Q: What does PET-OMat-S (machine-learned potential) give for MoIr2CuAl4 (P4mm, tetragonal)?
A: The bulk modulus K is 175 GPa.

Task: estimate the rVV10 result for ordered WS1.75Se0.25 (Cm, monoclinic).
Answer: cell volume per atom 19 Å³/atom

Q: What does GGA-PBEsol give for Zn2HgAsI3 (Pm, monoclinic) (+2.4% (010) biaxial strain)?
A: The cell volume per atom is 35 Å³/atom.

Q: What does LDA give for SrCd2PbTeSe3 (Pm, monoclinic)?
A: The cell volume per atom is 30 Å³/atom.

Task: estimate the rev-vdW-DF2 result for AuAlS2 (Pccm).
Answer: heat of formation -0.8 eV per atom

Task: estimate the LDA result for Cs2Ag2TiS4 (C222, orthorhombic).
Answer: lowest zone-centre optic mode frequency (negative when imaginary) 32.26 cm-1

When CrO2 (P42/mnm) is measured, the formation enthalpy is -582 kJ/mol (298 K).
Q: What does GGA-PBEsol give for fluorite-type CrO2 (Fm-3m, cubic)?
A: The heat of formation is -1.7 eV per atom.

Q: What does GGA-PBEsol give for Sc5GaN6 (Pmmm, orthorhombic) (remark: doubtful: the gap is so narrow that the bands may be inverted)?
A: The hole conductivity effective mass (directional harmonic mean) is 0.327 m_0.

Task: estimate the SevenNet-l3i5 (machine-learned potential) result for WMn2 (Fd-3m, cubic).
Answer: bulk modulus K 224 GPa

Task: estimate the PET-OMAD-S (machine-learned potential) result for HgZnSe2 (Pmn21).
Answer: bulk modulus K 55 GPa

Task: estimate the PET-OMAD-S (machine-learned potential) result for Nb2VRh (P4/mmm, tetragonal) (ε_biax = +4.5% in the (001) plane, all other strains zero).
Answer: strain energy 76.85 meV/atom and average in-plane stress (tensile positive) 16.30 GPa

Q: What does HSE give for MgCdZn3S5 (R3m)?
A: The heat of formation is -1.0 eV per atom.

Task: estimate the r²SCAN result for ordered Hg0.25Zn0.75S (P3m1, trigonal).
Answer: lowest zone-centre optic mode frequency (negative when imaginary) 29.66 cm-1, lattice thermal conductivity at 300 K, averaged over x, y and z 3.357 W m-1 K-1 and lattice contribution to the thermal conductivity normal to the c axis at 300 K 4.218 W m-1 K-1

Q: What does HSE give for HfSnS4 (C2/c, monoclinic)?
A: The calculated bandgap energy is 1.5 eV.

Task: estimate the GGA-PBEsol result for ordered In0.5Ga0.5Se (C2/c, monoclinic) (lattice parameters set to InGaS2 values).
Answer: ⟨d_NN⟩ 2.561 Å and mean distance d_avg of the 2 nearest atoms from the Se site 2.418 Å

Task: estimate the r2SCAN+rVV10 result for Zr3S2Se2Te2 (P3m1, trigonal).
Answer: mean density of states in a window of roughly ±0.2 eV centred on E_F 0.183 states/eV per atom